Computed values

* beta-Sn in I4₁/amd, no. 141: rSCAN density of states N(E) averaged over approximately EF ± 0.4 eV 0.446 states/eV per atom
* SnIr₂Ge in P6̄m2, no. 187, superlattice with 1/1 periodicity: LDA density of states N(E) averaged over approximately EF ± 0.4 eV 0.377 states/eV per atom
* Au₂NiSr in R3m, no. 160: MVS (remark: doubtful: the average over energy may be far from the value at the Fermi level itself, and can even change the other way) density of states N(E) averaged over approximately EF ± 0.4 eV 0.582 states/eV per atom
* TaNbN2 in Pmma, 3 + 3 superlattice: PBEsol density of states N(E) averaged over approximately EF ± 0.4 eV 0.196 states/eV per atom
* Ti₂Sb in P6₃/mmc, no. 194: AM05 density of states N(E) averaged over approximately EF ± 0.4 eV 1.154 states/eV per atom
* Mg2La3Ga in Cmmm: PBEsol density of states N(E) averaged over approximately EF ± 0.4 eV 0.930 states/eV per atom
* GaLi₂Ba in R3̄m, no. 166: WC density of states N(E) averaged over approximately EF ± 0.4 eV 0.703 states/eV per atom
* NbTi in P6̄m2, no. 187, superlattice with 3/3 periodicity: HSE06 density of states N(E) averaged over approximately EF ± 0.4 eV 0.940 states/eV per atom